Simulation summary

Compound & System & Theory & Remark & Result \\
\hline
melt-quenched amorphous Te-Ge-Sb (20 at.% Ge and 11 at.% Sb, balance Te) & - & r2SCAN+rVV10 & a learned potential made the glass & volumetric mass density 5.592 g/cm^3; modulus of elasticity in tension 22.377 GPa; mean coordination number 2.613; bond length averaged over all bonds 2.756 Å; energy of formation 0.045 eV/atom \\
a-Ti-Zr (47 at.% Zr, balance Ti) & - & r²SCAN & a learned potential made the glass; some cells are partly ordered & resistivity ρ at 300 K (Kubo-Greenwood) 165 μΩ·cm \\
melt-quenched amorphous GeO2 & Y dopant on a Ge site, average over sites & r²SCAN & the same calculation in HSE06 failed its lab check; a learned potential made the glass & acceptor ionization energy (0/-1) 1.29 eV \\
amorphous Si74Mg20P6 oxide & - & r2SCAN+rVV10 & a learned potential made the glass; the cells have voids; this method failed its lab check; its conductivities tend to be low & Allen–Feldman κ at 600 K 1.11 W m-1 K-1 \\